First-principles data

Q: What does DD-PBE0 give for Si in place of Hf at the (100) twin boundary in m-HfO$_{2}$ (charge state q = 0, one solute per 1.10 nm² of boundary) (remark: not checked against measurements)?
A: The minimum segregation energy over all sites, relative to a substitutional site in bulk HfO$_{2}$ (negative if bound) is -0.06 eV.